The (100) surface of Gd4MgRh (F-43m) (ending in 2 Rh over 2 Gd) was studied in r²SCAN, where its work function equals 3.24 eV.

Within r²SCAN, the (0001) surface of YbHgSn (P63mc) (ending in half a plane of Yb over Hg) is found to have a work function of 2.50 eV.